When the band of the rock of CH3 bonded to O (6 modes per cell) at the reacting site after the step O-H* + Si(nPr)(OMe)3 → O-Si(OMe)3* + C3H8 on Q³ α-cristobalite SiO2(101) surface (4.9 SiOH nm⁻²) (1.6 nm² surface cell) is calculated with r2SCAN+rVV10 (remark: not checked against measurements; the product may have lower forms), the out-of-plane IR intensity per cell is 9.0 km/mol.